Compound, Symmetry, System, Theory, Computed band gap [eV]
Ga2NP, P3m1, "(11-20) slab, 5.3 Å thick film", PBE, 0.98